Computed values

Q: What does EV93 give for a (0 0 1) slab of orthorhombic NiTi2O5 [Cmcm, No. 63] (film thickness 9.8 Å)?
A: The highest spin moment of any atom is 1.591 μB.

Q: What does HSEsol give for the (010) surface of MnFeS3 [P21/m] (6.5 Å film)?
A: The highest spin moment of any atom is 3.275 μB.

Q: What does r2SCAN+D3(BJ)-ATM give for a neutral O monovacancy (v_O) in monoclinic RbVOBr4 [C2, No. 5] (28-atom simulation cell) (remark: doubtful: differences from other cells or methods may come from unequal k-meshes, smearings or other settings)?
A: The highest spin moment of any atom is 0.912 μB.

Task: estimate the HSE06 result for monoclinic Mg2MnCdS2Te2 [Cm, No. 8].
Answer: highest spin moment of any atom 4.514 μB and MgCdSTe–MgMnSTe mixing energy (Pmc21 endmembers as reference) -1.335 meV atom⁻¹